formula, case, theory, shortest bond from adsorbate N to surface Ru [Å]
atomic N adsorbed on bare Ru(0001), coverage 0.99 per nm², RPBE, 1.93